When CS2 (space group P42/mnm) is calculated with rVV10, the wavenumber of the lowest-lying optical phonon at the Brillouin zone centre (negative if imaginary) is 58.66 cm-1.
We ran PBEsol on Pt₂CuAl (space group Cmmm, No. 65) and found that its wavenumber of the lowest-lying optical phonon at the Brillouin zone centre (negative if imaginary) is -29.16 cm-1.
When Cu7Au2 (space group P-31m) is calculated with PBEsol, the wavenumber of the lowest-lying optical phonon at the Brillouin zone centre (negative if imaginary) is 59.72 cm-1.
We ran SevenNet-l3i5 (machine-learned potential) on Co2NbGe2 (space group P4/mbm) and found that its wavenumber of the lowest-lying optical phonon at the Brillouin zone centre (negative if imaginary) is 35.68 cm-1.